[SevenNet-0 (machine-learned potential)] orthorhombic Ni4Co5WMo2 (#25), pressurized to 4 GPa: volume per atom = 11.6 Å³ per atom